First-principles data

| crystal | space group | system | theory | ¹³C Fermi contact term a [MHz] | anisotropic ¹³C HFC A_aniso (A∥ = A_iso + 2A_aniso) [MHz] | Voronoi spin population of the atom [electrons] | spin-up minus spin-down s occupation in the atom's PAW sphere [electrons] | PAW-sphere p spin population of the atom [electrons] |
|---|---|---|---|---|---|---|---|---|
| 4H-CSi | P6₃mc, hexagonal | P–F complex (PC–FC), 4H polytype, charge +1, spin 1/2, on the quasi-cubic site of C and the quasi-cubic site of C, about C1 symmetry, nucleus: C with 4 Si at 1.88 to 1.89 Å, 4.95 Å from the atom with the most spin | DFT-HSE06 | 27.8 | 3.95 | 0.036 | 0.004 | 0.021 |